rev-vdW-DF2//r²SCAN+rVV10 predicts that the reaction O-H* + Ru(chd)(CO)3 → O-Ru(CO)3(chd·H)* (Ru(chd)(CO)3 = tricarbonyl(1,3-cyclohexadiene)ruthenium) at a full inhibitor layer of (dimethylamino)trimethylsilane (bound by SiMe3(NMe2) + H* → SiC3H9* + C2H7N; 2.8 per nm²) on a-SiO2 with a surface OH coverage of 4.1 per nm² (simulation cell cross-section 1.45 nm²) (remark: not checked against measurements; from a constrained structure, not a true saddle; one patch of a glass that a learned potential made; the slab has a lower form) has a TS energy relative to separated reactants of 4.38 eV, a transition-state energy relative to the adsorbed state of 4.82 eV and a change in transition-state energy on inhibition, inhibited minus uninhibited, most favourable site on each surface of 4.42 eV.